First-principles data

Formula  Space group  Case  Functional  Remark  Isotropic hyperfine parameter a for zirconium-91 [MHz]
ordered Hf0.5Zr0.5O2  Pc  N-N pair (N_O–N_O), polar orthorhombic phase, Hf and Zr in alternate (001) planes, charge +1, spin 1/2, on the O site with 1 Hf and 2 Zr at a mean 2.11 Å and the O site with 1 Hf and 2 Zr at a mean 2.11 Å, about C1 symmetry, nucleus: Zr with 5 O at 2.05 to 2.22 Å and 2 N at 2.06 to 2.20 Å, 2.06 Å from the atom with the most spin  DD-PBE0 on HSE06 geometries  the isotropic part is numerically unsure by about 3 MHz; the isotropic part lacks core polarization  7.64
baddeleyite (zirconium dioxide)  -  Ir substituting for Zr, charge -2, spin 1/2, about C1 symmetry, nucleus: Zr with 7 O at 2.03 to 2.29 Å, 3.81 Å from the atom with the most spin  HSE06  hardly checked against measurements for such a metal; this charge is never the stable one; the isotropic part is numerically unsure by about 3 MHz; the isotropic part lacks core polarization  4.03